| Compound | System | Theory | Remark | Result |
|---|---|---|---|---|
| monoclinic ZrO$_2$(-111), starting from the bare surface, with 2 Cl put in place of O at 3.0 per nm² | recoil ejection of Zr from the surface, surface-normal outward recoil, Zr with 4 Zr-O / 2 Zr-Cl bonds to the surface, 2.35 Å below the topmost atom, lateral cell 1.33 nm², 0 K | PBEsol on r2SCAN geometries | not checked against measurements; the free atom's calculated spin isn't the real one's | unrelaxed binding energy of Zr (cost of removal as a neutral atom, all atoms fixed) 22.67 eV |
| aminated monoclinic HfO2(001), with 3.8 bridging NH2 and 3.8 bridging OH per nm², then modified (added HF: 0.9 per nm²) | recoil ejection of F from the surface, kick along the outward normal to the F atom, which has 2 F-Hf bonds to the surface and lies 1.60 Å below the highest atom, 1.06 nm² cell at 0 K | r2SCAN+rVV10 on r2SCAN geometries | not checked against measurements | unrelaxed binding energy of F (cost of removal as a neutral atom, all atoms fixed) 7.53 eV |
| initially bare amorphous InGaZnO4, then modified (added HF: 6.0 per nm²) | recoil ejection of F from the surface, kick along the outward normal to the F atom, which has 1 F-Zn and 1 F-In bonds to the surface and lies 0.38 Å below the highest atom, 1.16 nm² cell at 0 K | RPBE on r2SCAN geometries | not checked against measurements; a learned potential made the glass | unrelaxed binding energy of F (cost of removal as a neutral atom, all atoms fixed) 5.20 eV |
| initially clean Mo(100) with 7.6 S atoms added per nm² | recoil ejection of Mo from the surface, Mo given momentum along the outward surface normal, 9 Mo-Mo and 4 Mo-S bonds to the rest of the surface, Δz = 1.25 Å below the highest atom, 0.79 nm² cell, 0 K | RPBE on r2SCAN geometries | the same calculation in r2SCAN missed its lab check on differences between elements' cohesive energies | unrelaxed binding energy of Mo (cost of removal as a neutral atom, all atoms fixed) 6.62 eV |
| bare MgO(100) | recoil ejection of Mg from the surface, kick 25° from the outward normal at a random open azimuth to the Mg atom, which has 5 Mg-O bonds to the surface and lies 0.04 Å below the highest atom, 1.41 nm² cell at 0 K | r2SCAN meta-GGA | not checked against measurements | unrelaxed binding energy of Mg (cost of removal as a neutral atom, all atoms fixed) 11.17 eV |
| bare wz-ZnO(10-10) | recoil ejection of O from the surface, O atom 0.99 Å below the topmost atom, with 4 O-Zn bonds to the surface, recoil along the outward surface normal, 1.34 nm² cell, 0 K | PBEsol on r2SCAN geometries | not checked against measurements | unrelaxed binding energy of O (cost of removal as a neutral atom, all atoms fixed) 7.06 eV |
| monolayer MoS$_2$ with 2.9 Cl per nm² added | recoil ejection of Cl from the surface, Cl atom 4.29 Å below the topmost atom, with 2 Cl-Mo bonds to the surface, recoil along the outward surface normal, 1.40 nm² cell, 0 K | PBEsol on r2SCAN geometries | not checked against measurements | unrelaxed binding energy of Cl (cost of removal as a neutral atom, all atoms fixed) 3.90 eV |
| AlN(10-10):F,H (F on each top Al, H on each top N) | recoil ejection of H from the surface, H knocked outward at 0° to the surface normal, starting 0.64 Å below the highest atom, 1 H-N bond to the substrate, 0.93 nm² supercell at 0 K | RPBE on r2SCAN geometries | not checked against measurements | unrelaxed binding energy of H (cost of removal as a neutral atom, all atoms fixed) 4.98 eV |
| (100) surface of TiN, initially bare, with 16.8 chlorine atoms added per square nanometer | recoil ejection of TiCl3 from the surface, TiCl$_3$ recoiling as a unit along the outward normal, bound to the surface by 3 Ti–Cl bonds, its Ti initially 1.69 Å below the uppermost atom, 0.71 nm² supercell at 0 K | RPBE on r2SCAN geometries | not checked against measurements | E$_{removal}$ (neutral TiCl$_3$ to infinite separation, unrelaxed) 1.72 eV |
| trigonal α-quartz SiO$_2$ (0001), bare and siloxane-reconstructed, then loaded with HCl at 0.7 per square nanometre | recoil ejection of Cl from the surface, T = 0 K, cell area A = 1.44 nm², outward recoil ⊥ surface, outermost Cl bound to 1 surface Si | PBEsol on r2SCAN geometries | not checked against measurements | unrelaxed binding energy of Cl (cost of removal as a neutral atom, all atoms fixed) 5.26 eV |
| Ru(0001), with a full layer of H in fcc hollows | recoil ejection of RuH from the surface, outward-normal kick to the whole RuH group incl. shared ligands, 9 Ru-Ru, 2 Ru-H and 2 H-Ru bonds to the surface, Ru 1.04 Å below the highest atom, 1.01 nm² cell, 0 K | RPBE on r2SCAN geometries | the same calculation in r2SCAN missed its lab check on differences between elements' cohesive energies | E$_{removal}$ (neutral RuH to infinite separation, unrelaxed) 7.74 eV |
| dimerized Si(100) (2×1) carrying 0.8 Br atoms/nm² on former H sites of an adlayer of one H per dimer atom | recoil ejection of SiBr from the surface, SiBr recoiling as a unit along the outward normal, bound to the surface by 3 Si–Si bonds, its Si initially 2.08 Å below the uppermost atom, 1.18 nm² supercell at 0 K | RPBE on r2SCAN geometries | the same calculation in r2SCAN missed its lab check on differences between elements' cohesive energies | E$_{removal}$ (neutral SiBr to infinite separation, unrelaxed) 5.65 eV |
| bare cubic TaN(100) | recoil ejection of N from the surface, PKA: outermost N, 5 N-Ta bonds to the surface, polar angle 50° from the outward normal, random unblocked azimuth, 0.77 nm² cell, 0 K | RPBE on r2SCAN geometries | not checked against measurements | unrelaxed binding energy of N (cost of removal as a neutral atom, all atoms fixed) 7.07 eV |
| bare p(2×2) buckled-dimer (100) surface of germanium modified by adding 1.6 fluorine atoms per square nanometer | recoil ejection of GeF from the surface, GeF recoiling as a unit along the outward normal, bound to the surface by 3 Ge–Ge bonds, its Ge initially 1.68 Å below the uppermost atom, 1.28 nm² supercell at 0 K | r2SCAN meta-GGA | this method missed its lab check on differences between elements' cohesive energies | E$_{removal}$ (neutral GeF to infinite separation, unrelaxed) 4.57 eV |
| bare Co(0001) | recoil ejection of Co from the surface, kick 25° from the outward normal at a random open azimuth to the Co atom, which has 9 Co-Co bonds to the surface and is outermost, 0.63 nm² cell at 0 K | PBEsol on r2SCAN geometries | the same calculation in r2SCAN missed its lab check on differences between elements' cohesive energies | unrelaxed binding energy of Co (cost of removal as a neutral atom, all atoms fixed) 7.31 eV |
| bare rutile SnO2(110) | recoil ejection of Sn from the surface, kick along the outward normal to the Sn atom, which has 5 Sn-O bonds to the surface and lies 1.59 Å below the highest atom, 1.29 nm² cell at 0 K | PBEsol on r2SCAN geometries | not checked against measurements | unrelaxed binding energy of Sn (cost of removal as a neutral atom, all atoms fixed) 14.51 eV |
| bare Nb(100) surface | recoil ejection of Nb from the surface, θ = 0° kick along the outward normal to the uppermost atom (Nb, 9 Nb-Nb bonds), 0.87 nm² cell, 0 K | r2SCAN+rVV10 on r2SCAN geometries | the same calculation in r2SCAN missed its lab check on differences between elements' cohesive energies | unrelaxed binding energy of Nb (cost of removal as a neutral atom, all atoms fixed) 7.34 eV |
| initially bare Cu(111), then modified (added H: 13.7 per nm²) | recoil ejection of H from the surface, kick along the outward normal to the H atom, which has 3 H-Cu bonds to the surface and is outermost, 0.66 nm² cell at 0 K | RPBE on r2SCAN geometries | the same calculation in r2SCAN missed its lab check on differences between elements' cohesive energies | unrelaxed binding energy of H (cost of removal as a neutral atom, all atoms fixed) 2.34 eV |
| GaN(10-10):F,H (F on each top Ga, H on each top N) | recoil ejection of F from the surface, T = 0 K, cell area A = 0.99 nm², outward recoil ⊥ surface, outermost F bound to 1 surface Ga | RPBE on r2SCAN geometries | not checked against measurements | unrelaxed binding energy of F (cost of removal as a neutral atom, all atoms fixed) 5.40 eV |
| initially bare Al(110), then modified (added Br: 2.2 per nm²) | recoil ejection of AlBr from the surface, kick along the outward normal to the group AlBr as a whole, which has 7 Al-Al bonds to the surface and whose Al lies 2.31 Å below the highest atom, 0.90 nm² cell at 0 K | r2SCAN meta-GGA | this method missed its lab check on differences between elements' cohesive energies | E$_{removal}$ (neutral AlBr to infinite separation, unrelaxed) 2.44 eV |
| bare Pt(111) surface | recoil ejection of Pt from the surface, θ = 0° kick along the outward normal to the uppermost atom (Pt, 9 Pt-Pt bonds), 0.80 nm² cell, 0 K | r2SCAN meta-GGA | this method missed its lab check on differences between elements' cohesive energies; r2SCAN probably overstates the slab's magnetism | unrelaxed binding energy of Pt (cost of removal as a neutral atom, all atoms fixed) 7.06 eV |
| amorphous Si$_2$N$_2$O terminated by 1.7 NH$_2$, 3.4 OH and 3.4 NH per nm² | recoil ejection of O from the surface, O atom 2.79 Å below the topmost atom, with 2 O-Si bonds to the surface, recoil along the outward surface normal, 1.18 nm² cell, 0 K | r2SCAN meta-GGA | not checked against measurements; a learned potential made the glass | unrelaxed binding energy of O (cost of removal as a neutral atom, all atoms fixed) 9.54 eV |
| restructured form of amorphous Al$_2$O$_3$ with F | recoil ejection of AlF2 from the surface, outward kick normal to the surface on all of AlF$_2$ including shared ligands, 4 Al-O and 2 F-Al bonds to the surface, Al 2.99 Å below the highest atom, A = 1.11 nm², T = 0 K | RPBE on r2SCAN geometries | not checked against measurements; a learned potential made the glass | E$_{removal}$ (neutral AlF$_2$ to infinite separation, unrelaxed) 10.66 eV |
| (0001) surface of 4H-SiC with every top-layer Si capped by a single H | recoil ejection of H from the surface, T = 0 K, cell area A = 0.98 nm², outward recoil ⊥ surface, outermost H bound to 1 surface Si | RPBE on r2SCAN geometries | not checked against measurements | unrelaxed binding energy of H (cost of removal as a neutral atom, all atoms fixed) 3.75 eV |